Q: What does r2SCAN, at 300 K with vibrations give for Cu2ZnSnSe2S2 (space group Fmm2)?
A: The volume at 300 K with vibrations by r2SCAN is 21.62 Å³ per atom.

Q: What does r2SCAN+rVV10 give for Sc3SbTe2 (space group Immm)?
A: The density is 5.62 g/cm³, the energy above competing phases is 42 meV/atom, the cohesive energy is 4.68 eV/atom and the states at Fermi level is 0.62 per eV per atom.

Task: estimate the rev-vdW-DF2 result for La2PoI2 (space group P-3m1).
Answer: density 6.24 g/cm³, energy above competing phases 27 meV/atom and states at Fermi level 0.61 per eV per atom

Task: estimate the DFT (r2SCAN) result for the (111) surface of Pd2InAl (space group Fm-3m).
Answer: surface energy 1.2 J/m²

Q: What does r2SCANh give for La3SbO7 (space group Cmcm)?
A: The electronic permittivity is 3.98, the lowest optical vibration at Γ is 42 cm⁻¹ and the highest vibration at Γ, with the longitudinal shift is 743 cm⁻¹.

Q: What does r2SCAN+D4 give for silicon monotelluride (SiTe) (space group Cmc21)?
A: The lattice thermal conductivity along a at 300 K by the Boltzmann equation in r2SCAN is 13.60 W/(m K), the lattice thermal conductivity along b at 300 K by the Boltzmann equation in r2SCAN is 1.34 W/(m K), the lattice thermal conductivity along c at 300 K by the Boltzmann equation in r2SCAN is 14.19 W/(m K), the share of the heat-carrying phonons' scattering that is by four-phonon collisions at 300 K by the Boltzmann equation in r2SCAN is 10.0 %, the free path beyond which half of the heat is carried at 300 K by the Boltzmann equation in r2SCAN is 28.4 nm and the mean lattice thermal conductivity with one isotope of each element at 300 K by the Boltzmann equation in r2SCAN is 10.19 W/(m K).

Q: What does r2SCANh give for InAlN2 (space group Pna21)?
A: The electronic permittivity is 5.21, the lowest optical vibration at Γ is 112 cm⁻¹ and the highest vibration at Γ, with the longitudinal shift is 814 cm⁻¹.

Q: What does Boltzmann equation in r2SCAN+rVV10, with S's mass set to 79 give for CsCeCuS3 (space group Cmcm) (temperature: 300, mass of: S, mass: 79.0)?
A: The mean lattice thermal conductivity at 300 K by the Boltzmann equation in r2SCAN, with one element's mass changed is 1.90 W/(m K), the lattice thermal conductivity in its best direction at 300 K by the Boltzmann equation in r2SCAN, with one element's mass changed is 2.84 W/(m K), the lattice thermal conductivity in its worst direction at 300 K by the Boltzmann equation in r2SCAN, with one element's mass changed is 0.85 W/(m K), the ratio of the best direction's lattice thermal conductivity to the worst's at 300 K by the Boltzmann equation in r2SCAN, with one element's mass changed is 3.34, the mean lattice thermal conductivity with one isotope of each element at 300 K by the Boltzmann equation in r2SCAN, with one element's mass changed is 1.91 W/(m K) and the mean width of the phonons, as a share of their frequency, at 300 K by the Boltzmann equation in r2SCAN, with one element's mass changed is 1.89 %.

Task: estimate the Boltzmann equation in r2SCAN result for Ba3Zn2P4 (space group C2/m) (remark: without scattering by electrons).
Answer: ratio of the best direction's lattice thermal conductivity to the worst's at 300 K by the Boltzmann equation in r2SCAN 1.43, lattice thermal conductivity in r2SCAN at 300 K in the worst direction 1.72 W/(m K) and mean lattice thermal conductivity at 300 K by the Boltzmann equation in r2SCAN 2.06 W/(m K)

Q: What does PBEsol, with HSE06's band energies give for SrAs2O6 (space group P-31m)?
A: The weighted electron mobility, the mobility times the density-of-states mass to the power 3/2 is 20 cm²/(V s) and the electron mobility along c is 46 cm²/(V s).

Task: estimate the DFT (r2SCAN) result for the Co2NiGe2 (210) surface (space group Pmma).
Answer: surface energy 1.8 J/m²

Q: What does DFT (r2SCAN) give for Hg2SnSe4 (space group I-4)?
A: The electronic permittivity by r2SCAN is 9.52.